Calculated properties

According to ωB97X-D3(BJ), the gas-phase ligand exchange Si(CH3)3(N(CH3)2) + AlCl3 → SiCl(CH3)3 + Al(N(CH3)2)Cl2 has an entropy of activation at 298 K and 1 bar (singlet pathway, from separated reactants) of -206.9 J/(mol K) and a ΔZPE‡ (singlet, relative to separated reactants) of 9.0 kJ/mol.
At the ωB97X-D3(BJ) level, the gas-phase abstraction Ir(EtCp)(chd) + CH3 → Ir(cyclo[CH2CHCHCHCHCH])(EtCp) + CH4 (chd: 1,3-cyclohexadiene) shows a ΔS‡(298 K, 1 bar) relative to separated reactants on the doublet surface of -144.3 J/(mol K) and a ZPE correction to the doublet barrier height measured from the isolated reactants of -3.0 kJ/mol.